compound, symmetry, case, method, heat of formation [eV/atom]
Al₁₆Hf₆Pd₇, #225, -, r²SCAN, -0.75
HgS₃Zn₂, #9, -, r²SCAN+rVV10, -0.71
Cr₃NaO₈, #12, -, HSE, -1.72
NbO₁₆Zr₇, #1, -, r²SCAN, -3.59
Bi₈Lu₇O₃₂Rh, #5, -, B3LYP, -1.88
Bi₁₆MgNi₇O₄₈, #12, -, r²SCAN+U, -1.12
LaMg₅Pd₂, #71, -, r²SCAN, -0.46
CoGe₂Zr₃, #62, -, r²SCAN, -0.73
Co₁₂Sc₂Si₇, #174, -, r²SCAN, -0.47
Mo₂NbTc, #47, NM calculation, r²SCAN, -0.15
AsGa₃SeTe₂, #8, -, r²SCAN+rVV10, -0.44
CsSbSe₂, #2, -, r²SCAN+rVV10, -0.85